NiAs-type NiBi (space group P6$_{3}$/mmc)
functional: r²SCAN+rVV10
ρ$_{calc}$: 11.73 g cm⁻³
energy above the convex hull of competing phases: 4 meV per atom
energy of cohesion: 3.73 eV atom⁻¹
density of states at the Fermi level: 0.62 per eV per atom